NbAuGa (P2$_{1}$/m, no. 11)
functional: r²SCAN
nearest-neighbour Au–Ga distance: 2.67 Å
nearest-neighbour Nb–Ga distance: 2.67 Å